monoclinic NiP₂, under biaxial strain of +3% in the (010) plane / vdW-DF-cx / strain energy Es: 20.63 meV atom⁻¹ / avg. in-plane stress (+ = tension): 7.190 GPa